Computed values

At the DFT (r2SCAN) level, ZnCu7 (space group Fm-3m) shows a ρ(300 K) of 3 uOhm cm.